Formula & Symmetry & Case & Method & Conduction band minimum below the vacuum level [eV] \\
\hline
SnPbSSe & Cm & (010) facet, 18.8 Å film & vdW-DF2 & 4.05 \\
thallic fluoride & Pnma & (010) facet, 3.5 Å film & DFT-r2SCAN & 7.02 \\